DFT results

Within r²SCAN+rVV10, the reaction O-H* + Cu(acac)2 → O-Cu(acac)* + Hacac (first ligand exchange) on hydroxylated α-cristobalite SiO2(101) with 4.9 single silanols per nm² (1.63 nm² cell) is found to have a q_Bader of the reacting H atom at the TS of 0.66 e and a q_Bader of the reacting Cu atom at the TS of 1.27 e. Within r²SCAN+rVV10, the reaction O-H* + SiMe2(NMe2)2 → O-SiMe2(NMe2)* + HNMe2 (SiMe2(NMe2)2 = bis(dimethylamino)dimethylsilane) on amorphous HfO2 with 6.7 OH per nm² (1.19 nm² cell) (remark: one patch of a glass that a learned potential made) is found to have a Bader partial charge on the reacting H atom in the transition-state structure of 0.61 e, a Bader partial charge on the reacting Si atom in the transition-state structure of 3.04 e and a Bader partial charge on the reacting N atom in the transition-state structure of -1.48 e. Within r²SCAN+rVV10, the reaction N-H* + MoCl5 → N-MoCl4* + HCl at a full inhibitor layer of butylamine (bound by BuNH2 → C4H11N*; 1.7 per nm²), less one molecule per cell, on a-Si3N4 surface bearing 4.3 NH2 groups and 4.3 NH groups per nm² (1.16 nm² cell) (remark: an unconfirmed saddle; one patch of a glass that a learned potential made; the slab has a lower form) is found to have a Bader partial charge on the reacting H atom in the transition-state structure of 0.49 e, a Bader partial charge on the reacting Mo atom in the transition-state structure of 2.17 e and a Bader partial charge on the reacting Cl atom in the transition-state structure of -0.55 e.